## orthorhombic IrRu₃ (space group Pmmn, No. 59)
MACE-MPA-0 (machine-learned potential) results
enthalpy of formation: -0.04 eV atom⁻¹

## Sc2Fe2CSn2 (space group C2/m)
DFT (PBEsol) results
enthalpy of formation: -0.42 eV atom⁻¹

## monoclinic SnMg₄TeSe₄ (space group Cm, No. 8)
hybrid DFT (HSE06) results
enthalpy of formation: -1.06 eV atom⁻¹

## cubic Bi₂Mg₆N (space group Fm-3m, No. 225)
hybrid DFT (HSE06) results
enthalpy of formation: -0.35 eV atom⁻¹

## orthorhombic Al₅Pt₂Ni₂Si₃ (space group Fmm2, No. 42)
MACE-MPA-0 (machine-learned potential) results
enthalpy of formation: -0.64 eV atom⁻¹

## orthorhombic Cu₉Ag (space group Cmmm, No. 65)
MS-B86bl results
remark: doubtful: it includes the strain energy of another functional's geometry
enthalpy of formation: 0.04 eV atom⁻¹

## orthorhombic Ni₂Ru₃Fe₃Co₈ (space group Fmm2, No. 42)
hybrid DFT (HSE06) results
remark: doubtful: it includes the strain energy of another functional's geometry
enthalpy of formation: 0.07 eV atom⁻¹

## monoclinic AlGa₃N₂As₂ (space group Cm, No. 8)
DFT (LDA) results
remark: doubtful: it includes the strain energy of another functional's geometry
enthalpy of formation: -0.35 eV atom⁻¹

## HfAuN (space group R-3m)
SevenNet-l3i5 (machine-learned potential) results
enthalpy of formation: -1.07 eV atom⁻¹

## hexagonal NiCa₆Sb₂ (space group P-62m, No. 189)
hybrid DFT (HSE06) results
remark: doubtful: it includes the strain energy of another functional's geometry
enthalpy of formation: -0.62 eV atom⁻¹

## orthorhombic RhIr₂Cr (space group Ama2, No. 40)
r2SCAN+rVV10 results
remark: doubtful: it includes the strain energy of another functional's geometry
enthalpy of formation: -0.18 eV atom⁻¹

## CuAgHgSiSe2Te2 (space group Aem2)
r2SCAN+D3(BJ) results
remark: doubtful: it includes the strain energy of another functional's geometry
enthalpy of formation: -0.21 eV atom⁻¹

## monoclinic W₈Nb₂Ta (space group C2/m, No. 12)
r2SCAN+rVV10 results
remark: doubtful: it includes the strain energy of another functional's geometry
enthalpy of formation: -0.07 eV atom⁻¹

## tetragonal Ru₂WTa₃ (space group P4/mmm, No. 123)
hybrid DFT (HSE06) results
remark: doubtful: it includes the strain energy of another functional's geometry
enthalpy of formation: -0.43 eV atom⁻¹

## rhombohedral Ni₃PdSc₄ (space group R-3m, No. 166)
PET-OMat-S (machine-learned potential) results
enthalpy of formation: -0.58 eV atom⁻¹

## CsRbBi2S4 (space group C2)
PET-MAD-S 1.6 (machine-learned potential) results
enthalpy of formation: -0.90 eV atom⁻¹

## orthorhombic AlAgTeSe (space group I2₁2₁2₁, No. 24)
r2SCAN+D4 results
remark: doubtful: it includes the strain energy of another functional's geometry
enthalpy of formation: -0.55 eV atom⁻¹

## tetragonal Zn₂Sr₃Ba (space group P4mm, No. 99)
PET-OMat-S (machine-learned potential) results
enthalpy of formation: -0.14 eV atom⁻¹

## Zr3NbS8 (space group R-3m)
hybrid DFT (HSE06) results
remark: doubtful: it includes the strain energy of another functional's geometry
enthalpy of formation: -1.54 eV atom⁻¹

## cubic BiInCs₂I₆ (space group Fm-3m, No. 225)
DFT (r2SCAN) results
enthalpy of formation: -1.20 eV atom⁻¹

## trigonal AlGa₂Ni₂ (space group P-3m1, No. 164)
DFT (PBEsol) results
enthalpy of formation: -0.52 eV atom⁻¹

## Ba2Au4AlGe3 (space group P-4m2)
SevenNet-l3i5 (machine-learned potential) results
enthalpy of formation: -0.56 eV atom⁻¹

## monoclinic Mo₂SSe₂Te (space group Cm, No. 8), 2D sheet, 1 ML
rVV10 results
enthalpy of formation: -0.47 eV atom⁻¹

## monoclinic Ba₅Se₃STe (space group Cm, No. 8)
DFT (LDA) results
remark: doubtful: it includes the strain energy of another functional's geometry
enthalpy of formation: -2.18 eV atom⁻¹

## two-layer pseudowollastonite (calcium metasilicate)
DFT (LDA) results
remark: doubtful: it includes the strain energy of another functional's geometry
enthalpy of formation: -3.46 eV atom⁻¹
lab value: formation enthalpy -1631 kJ/mol (α-wollastonite, 298 K, α denotes the high-temperature form)

## tetragonal Pt₂IrNb₃ (space group P4/mmm, No. 123)
hybrid DFT (HSE06) results
remark: doubtful: it includes the strain energy of another functional's geometry
enthalpy of formation: -0.75 eV atom⁻¹

## orthorhombic In₄P₂AsSb (space group Amm2, No. 38)
hybrid DFT (HSE06) results
enthalpy of formation: -0.28 eV atom⁻¹

## orthorhombic Al₁₂W₃Ta (space group Immm, No. 71)
PET-OMAD-S (machine-learned potential) results
enthalpy of formation: -0.18 eV atom⁻¹

## Hf3NbAl2C2 (space group P3m1)
MACE-MPA-0 (machine-learned potential) results
enthalpy of formation: -0.68 eV atom⁻¹

## La2Pt6Ga (space group C2/m)
MACE-MPA-0 (machine-learned potential) results
enthalpy of formation: -0.97 eV atom⁻¹

## orthorhombic CdMgO₂ (space group Pmmn, No. 59)
DFT (r2SCAN) results
enthalpy of formation: -2.05 eV atom⁻¹

## tetragonal SnGa₂Te (space group I-42d, No. 122)
hybrid DFT (HSE06) results
remark: doubtful: it includes the strain energy of another functional's geometry
enthalpy of formation: -0.20 eV atom⁻¹